Simulation summary

We ran transition-state theory on optB88-vdW//r2SCAN+rVV10 on the reaction O-H* + BCl3 → O-BCl2* + HCl on SiOCH, modeled as methylated amorphous SiO2 with 2.8 Si-CH3 and 1.4 OH per nm² (A = 1.45 nm², P = 10 Pa) (remark: r2SCAN+rVV10 missed its lab check on sticking probabilities; one patch of a glass that a learned potential made; the slab may have a lower form) and found that its log10 of the site-normalized net reaction rate in s⁻¹ at 150 °C, with competing channels neglected is -0.2, its log10 of the site-normalized net reaction rate in s⁻¹ at 250 °C, with competing channels neglected is -0.2, its log10 of the site-normalized net reaction rate in s⁻¹ at 350 °C, with competing channels neglected is -0.1 and its log10 of the site-normalized net reaction rate in s⁻¹ at 450 °C, with competing channels neglected is 0.0.